Simulation summary

Ag5 Au3 Si2 (Cmcm) (no spin) was studied in r2SCAN, where its volume equals 18.1 A^3/atom.
C1 N1 Ta2(100) surface (I4_1/amd) was studied in r2SCAN, where its E_surf equals 1.43 J m-2.
Within G₀W₀@r2SCAN, before the exciton, BeInAl2SiN5 (P21) is found to have a one-shot GW bandgap before subtracting the exciton binding energy of 5.09 eV.
Within r2SCAN+rVV10, HgBeO2 (Immm) is found to have a magnetic moment of 0.00 μB/atom.
Au1 Sb3 Ti2 Zn1 (P4_2/mmc) was studied in r2SCAN+rVV10 (remark: the magnetic order is undecided), where its magnetic moment equals 0.01 μB/atom.
Within r2SCAN+rVV10, Cu5 Ga1 O3 S1 (Pc) (no spin) is found to have a ρ of 6.21 g/cm3 and a cohesive energy of the solid of 4.30 eV per atom.
B3 Co1 Nb1 W2 (Cmcm) was studied in r2SCAN (remark: the magnetic order is undecided), where its highest magnetic moment on any atom equals 0.30 Bohr magnetons, its saturation magnetic polarisation J_s equals 0.06 T, its magnitude of the spin polarisation of the Fermi-level density of states equals 2 % and its energy change from FM to the most stable non-FM ordering equals 0.9 meV per magnetic atom.
Within r2SCAN, O5 Ru1 Zn3 (Pmm2) is found to have a ρ of 6.14 g/cm3, a formation energy ΔE_cp relative to the most competing phases of 28 meV atom⁻¹, a cohesive energy of the solid of 4.23 eV per atom and a N(E_F) of 0.13 per eV per atom.
Within r2SCAN+U, Mo4TcO14 (P3m1) is found to have an energy lowering from the trial's own spin structure to the most stable one found, whether collinear or non-collinear of 55.6 meV per magnetic atom, a noncollinear stabilization energy with the crystal structure held fixed of 6.3 meV per magnetic atom, an angle between the nearest non-collinear spins of 120 °, an energy gain of noncollinear order over the lowest collinear state of 4.2 meV per magnetic atom, an energy gain of noncoplanar order over the lowest coplanar or collinear state of 0.0 meV per magnetic atom and an energy of the FM state above the lowest magnetic order (collinear or noncollinear) of 176 meV per magnetic atom.
Within r2SCAN+rVV10, Be1 F1 N1 O3 (I2_12_12_1) is found to have a volume of 15.2 A^3/atom.
F8 Fe5 Li1 O4 (Cmmm) was studied in r2SCAN+U, where its formation energy equals -2.34 eV per atom.
Within r2SCAN, Co1 La2 Ni1 O6 (R-3) is found to have a G-modulus of 76 GPa and a modulus of elasticity of 200 GPa.